DFT results

Task: estimate the DFT (r2SCAN) result for NiPd11Tl4H3 [P4mm].
Answer: bulk modulus 150 GPa